- F at the symmetric (20-21)[1-210] tilt GB in Ru (hcp), areal solute density 1.39 atoms/nm²: PBEsol (remark: the same calculation in r2SCAN missed its lab check) strongest-binding-site segregation energy, relative to the most stable site in bulk Ru (negative if bound) -1.67 eV